First-principles data

[MACE-MPA-0 (machine-learned potential)] MnInSi (Pnma) (remark: doubtful: it relaxed to a cell whose proportions differ from the given one's by over 8%): formation energy per atom = 0.2 eV per atom